DFT results

[AM05] As1 Cu1 Hf1 Si1(1 0 0) (space group P4/nmm), 3.6 Å film: mean density of states in a window of roughly ±0.2 eV centred on EF = 0.401 states/eV per atom
[r2SCAN] Zr3Nb2N5 (space group C2/m), (100) surface, 18.4 Å film: mean density of states in a window of roughly ±0.2 eV centred on EF = 0.304 states/eV per atom
[HSE06] Au2 Co1 Zn5, (100) thin film, about 8 Å thick (on the ordered crystal's own axes), with Ag for the outermost Au: mean density of states in a window of roughly ±0.2 eV centred on EF = 0.284 states/eV per atom, spin polarization near the Fermi level = -12.87 %, largest local magnetic moment (spin contribution) = 1.847 μB
[r2SCAN] Ir1 Si2 Y2, (100) thin film, about 13 Å thick (on the ordered crystal's own axes), with La for the outermost Y: mean density of states in a window of roughly ±0.2 eV centred on EF = 0.558 states/eV per atom
[HSE06] Hf1 N2 Sc1(1 1 0) (space group P4/mmm), 11.2 Å film: mean density of states in a window of roughly ±0.2 eV centred on EF = 0.227 states/eV per atom
[HSEsol] Co2 Pt1 (space group C2/m): mean density of states in a window of roughly ±0.2 eV centred on EF = 0.243 states/eV per atom, spin polarization near the Fermi level = -23.88 %, largest local magnetic moment (spin contribution) = 2.250 μB
[PBEsol] Bi1 Sb3 Te6 (space group Imm2): mean density of states in a window of roughly ±0.2 eV centred on EF = 0.660 states/eV per atom
[PBEsol] As2 Co2 Zr1(1 0 0) (space group P4/nmm), 4.0 Å film: mean density of states in a window of roughly ±0.2 eV centred on EF = 0.634 states/eV per atom, largest local magnetic moment (spin contribution) = 0.010 μB
[PBEsol] Al1 Cu2 Pt1(1 1 0) (space group F4̄3m), 8.4 Å film (remark: doubtful): mean density of states in a window of roughly ±0.2 eV centred on EF = 0.294 states/eV per atom
[WC] Ag2 Mg6 Pt1(101̄1) (space group P3̄m1), 3.7 Å film (remark: doubtful): mean density of states in a window of roughly ±0.2 eV centred on EF = 0.481 states/eV per atom
[HSE06] In1 Mg3 Pd2(1 1 0) (space group P4/mmm), 6.6 Å film: mean density of states in a window of roughly ±0.2 eV centred on EF = 0.250 states/eV per atom
[r2SCAN] Ir1 Ni5(0 1 0) (space group Cm), 7.6 Å film: mean density of states in a window of roughly ±0.2 eV centred on EF = 1.016 states/eV per atom, spin polarization near the Fermi level = -60.37 %, largest local magnetic moment (spin contribution) = 0.996 μB
[v2-sregTM] Pd2 Sc1 Sn1, (101̄0) thin film, about 12 Å thick (on the ordered crystal's own axes), with Pt for the outermost Pd: mean density of states in a window of roughly ±0.2 eV centred on EF = 0.646 states/eV per atom
[r2SCAN+SOC] Ag1 Ca1 Ge2(0 1 0) (space group Pnma), 10.8 Å film: mean density of states in a window of roughly ±0.2 eV centred on EF = 0.367 states/eV per atom
[r2SCAN] Sc2TiZn3 (space group P4/mmm), (110) surface, 4.6 Å film: mean density of states in a window of roughly ±0.2 eV centred on EF = 1.229 states/eV per atom
[r2SCAN+rVV10] Ge2 Ni3 (space group R3̄m): mean density of states in a window of roughly ±0.2 eV centred on EF = 0.564 states/eV per atom
[r2SCAN] TaFePt2 (space group I4/mmm): mean density of states in a window of roughly ±0.2 eV centred on EF = 0.446 states/eV per atom, mean Fermi speed = 4.454 10⁵ m/s, spin polarization near the Fermi level = -47.58 %, largest local magnetic moment (spin contribution) = 2.863 μB
[BLYP] Au1 Cs2 O4 Pd1(0 1 0) (space group Amm2), 13.0 Å film: mean density of states in a window of roughly ±0.2 eV centred on EF = 0.748 states/eV per atom
[HSE06] Ag1 Au1 Ca1 Sr1, (110) thin film, about 8 Å thick, with Hg for the outermost Ag: mean density of states in a window of roughly ±0.2 eV centred on EF = 0.692 states/eV per atom
[r2SCAN] Sc4 Si1 Te3(1 0 0) (space group I4/mmm), 5.7 Å film: mean density of states in a window of roughly ±0.2 eV centred on EF = 0.566 states/eV per atom
[PBEsol] U2Co3Si (space group P63/mmc), (10-10) surface, 4.4 Å film (remark: doubtful): mean density of states in a window of roughly ±0.2 eV centred on EF = 1.823 states/eV per atom, spin polarization near the Fermi level = 43.38 %, largest local magnetic moment (spin contribution) = 1.680 μB
[r2SCAN+SOC] SrCaAg (space group C2/m), (001) surface, 14.5 Å film: mean density of states in a window of roughly ±0.2 eV centred on EF = 0.810 states/eV per atom
[MS-B86bl] Al1 Pt2 Ti1 (space group P4/mmm): mean density of states in a window of roughly ±0.2 eV centred on EF = 0.676 states/eV per atom, mean Fermi speed = 3.659 10⁵ m/s
[PBEsol] L12 TaIr₃(3 1 1), 4.7 Å film: mean density of states in a window of roughly ±0.2 eV centred on EF = 0.885 states/eV per atom